Computed values

| Compound | System | Method | Remark | Shortest distance from the molecule's H to the surface's Cu [Å] | Ru height of the precursor above the pristine layer's top heavy atom [Å] | Adsorbate net charge from Bader analysis [e] |
|---|---|---|---|---|---|---|
| pristine Cu(111) | tricarbonyl(2,3-dimethylbutadiene)ruthenium adsorbed on a full inhibitor layer of acetylacetone (enol) (bound by Hacac → C5H7O2* + ½ H2; 2.7 per nm²), less one molecule per cell,, in-plane cell area 1.48 nm² | r2SCAN+rVV10 | the inhibitors move aside, over an unknown barrier | 2.62 | 1.4 | -0.08 |